Computed values

HSE06 hybrid DFT run on O vacancy with added 2 H near the interface of SiO2 on Si(001) (model 2), within non-crystalline SiO2, 1.4 Å from interface no. 1 (remark: one site in one model; the passivant doesn't stay bonded at the defect; this method missed its lab check) finished: Fermi-contact term A_iso for Si-29, atom of highest spin density, q = +1 = -103.2 MHz
HSE06 hybrid DFT run on an O vacancy with added H near the interface of SiO2 on the polar faces of GaN, 2.5 Å into the amorphous SiO2 from interface 1, the Ga face, (0001), of GaN against SiO2 (remark: one site in one model; the passivant doesn't stay bonded at the defect; this method missed its lab check) finished: Fermi-contact term A_iso for Si-29, atom of highest spin density, q = +2 = -327.7 MHz
HSE06 hybrid DFT run on Au on Si's site with added H near the interface of HfO2/SiO2 on Si0.75Ge0.25(001) strained to Si, 3.0 Å into the Si0.75Ge0.25 from interface 1, the upper (001) face of Si0.75Ge0.25 against SiO2 (remark: one site in one model; this method missed its lab check) finished: Fermi-contact term A_iso for Si-29, atom of highest spin density, q = -1 = -170.1 MHz
HSE06 hybrid DFT run on H interstitial near the interface of SiO2 on the (0001) and (000-1) faces of 4H-SiC, model 3, 1.2 Å inside the a-SiO2 layer from interface 1, the (0001) Si face of 4H-SiC, 1 C bonding in the +1 charge state, 1 Si in the -1 charge state (remark: one site in one model; this method missed its lab check) finished: Fermi-contact term A_iso for Si-29, atom of highest spin density, q = 0 = -645.6 MHz